First-principles data

- Mg1 S3 Se1 Zn3 [Cm]: r²SCAN mean clamped-ion dielectric constant 5.177, polarization-averaged long-wavelength refractive index 2.275
- Al3 N4 Sc1 [R3m], biaxially strained by +1.5% in the (0001) plane: AM05 mean clamped-ion dielectric constant 5.413, polarization-averaged long-wavelength refractive index 2.327, birefringence Δn (ne − no) -0.060
- CsYIn2I4Br2 [P1]: r²SCAN (remark: doubtful: this method may have relaxed the cell to another structure than the given one) mean clamped-ion dielectric constant 3.846
- As1 K1 Na1 Rb1 [F4̄3m]: PBEsol (remark: doubtful) mean clamped-ion dielectric constant 8.230, polarization-averaged long-wavelength refractive index 2.869
- Cs1 F2 Fr2 H1 [C2/m]: PBEsol mean clamped-ion dielectric constant 2.847, polarization-averaged long-wavelength refractive index 1.687
- O3 Sb1 Y1 [R3m]: LDA mean clamped-ion dielectric constant 3.966, polarization-averaged long-wavelength refractive index 1.991, birefringence Δn (ne − no) -0.081
- C6 Si5 Sn1 [P4̄m2]: PBEsol (remark: doubtful) mean clamped-ion dielectric constant 7.521, Tr(κL)/3 at 300 K 147.4 W/(m·K), lattice thermal conductivity κ⊥ (normal to c) at 300 K 188.7 W/(m·K), lattice thermal conductivity in the c direction at 300 K 64.87 W/(m·K), orientation-averaged phonon thermal conductivity at 300 K for isotopically pure material 182.5 W/(m·K), polarization-averaged long-wavelength refractive index 2.742
- Au1 In1 Te2 [P1]: r2SCAN+D4 (remark: doubtful) mean clamped-ion dielectric constant 9.886, polarization-averaged long-wavelength refractive index 3.144 [experiment: Au1 In1 Te2 (chalcopyrite, I-42d): refractive index 3.3 (film, at 650 nm)]
- Au2 Bi2 Cs1 K1 Rb2 [Pm]: PBEsol (remark: doubtful) mean clamped-ion dielectric constant 8.697, polarization-averaged long-wavelength refractive index 2.949
- Se1 Te2 Zn3 [Cc]: r²SCAN mean clamped-ion dielectric constant 7.447, polarization-averaged long-wavelength refractive index 2.729
- scheelite-type barium molybdate(VI): SOGGA11 mean clamped-ion dielectric constant 3.287, polarization-averaged long-wavelength refractive index 1.813, birefringence Δn (ne − no) -0.012
- ZnInGaSeS2Te [P1]: r²SCAN mean clamped-ion dielectric constant 6.548, polarization-averaged long-wavelength refractive index 2.559